Simulation summary

Crystal  Functional  Bulk modulus B0 [GPa]  observed
B1 GaP  PET-MAD-S 1.6 (machine-learned potential)  98  GaP (zincblende, F-43m): bulk modulus 88.7 GPa